* LuScTa2O8 in P2: r²SCAN V/N 12.1 Å³ per atom
* Pb3Zn2Se2Te3 in R3m: r²SCAN V/N 35.2 Å³ per atom